We ran r²SCAN on the (110) surface of Zr3Ag5 [P4/mmm] (4.7 Å film) and found that its workfunction is 4.07 eV.
When a (11-20)-oriented Mg3Y4Bi surface [R-3m] (8.0-Å-thick slab) is calculated with PBEsol, the workfunction is 3.62 eV.
When a (100)-oriented HfAu5 surface [Cmmm] (13.0-Å-thick slab) is calculated with PBEsol, the workfunction is 4.92 eV.
We ran HSE06 on a (110)-oriented Fe5PtPd4 surface [P4/mmm] (7.6-Å-thick slab) (remark: doubtful: the k-mesh, or the interpolation on it, may be too coarse) and found that its workfunction is 4.41 eV.
When a slab cut parallel to the (110) plane of RuNi2Cu2Al5 (around 8 Å in thickness, indices relative to the ordered structure's axes) is calculated with PBEsol, the workfunction is 4.80 eV.
We ran SCAN+rVV10 on a (100)-oriented MoPt8 surface [I4/mmm] (8.3-Å-thick slab) and found that its workfunction is 5.55 eV.
When a (010)-oriented Sc3In2Se6 surface [C2/m] (17.3-Å-thick slab) is calculated with HSEsol, the workfunction is 5.22 eV.
We ran HSE06 on a (10-11)-oriented Rh4Cu surface [R-3m] (4.6-Å-thick slab) and found that its workfunction is 4.93 eV.